crystal & space group & method & ΔE_mix vs. C2/m La₅Ta₂O₁₂ and C2/m Y₅Ta₂O₁₂ [meV per atom] \\
\hline
La2Y3Ta2O12 & C2/m & r2SCAN+D3(BJ)-ATM & 24.90 \\